Computed values

compound; case; method; remark; result
Mo–O bond cleavage in MoO₂(OH)-OMoO₂OH (MoO₃ cluster model) by HF₂⁻ and NH₄⁺ in aqueous solution; 3 further explicit waters, etchant at 1 mol/L, its parts already together, a path on which the metal first binds the new group; PBE0-D3(BJ)/SMD//B3LYP-D4; "this method missed its lab check; the change with temperature is unreliable; a lower path may exist; the metal has fewer neighbors than in many solids, so may react far more easily than its film; the metal may hold too few waters; ωB97M-V's barriers on metals are below measured ones; forms with a further bridge, which can be much lower, were left out"; log10 k (Eyring, per bond, k in s⁻¹, 80 °C, 1 M preassociated etchant) 8.5
breaking of the Si–C bond in Si(OH)F₂-CH₂SiH₃ (model cluster for SiC or SiCO) by aqueous H₃PO₄; 3 further explicit waters, etchant at 1 mol/L, associative path; PBE0-D3(BJ)/SMD//B3LYP-D4; "this method missed its lab check; the change with temperature is unreliable"; "per-bond log10 TST rate (rate in s⁻¹) for 1 M etchant at T = 80 °C -12.2; per-bond log10 TST rate (rate in s⁻¹) for 1 M etchant at T = 160 °C -9.6"